Simulation summary

We ran r²SCAN on RbTa2O5F in I-4m2 (remark: with most of the surface rearranged) and found that its weighted surface energy γ̄ (Wulff shape) is 0.87 J/m^2, its flatness of the minimum-surface-energy crystal shape is 1, its equilibrium crystal shape (ECS) elongation is 1.06, its particle sphericity from the Wulff construction is 0.95 and its ΔE_f (5 nm particle) is -2.989 eV/atom.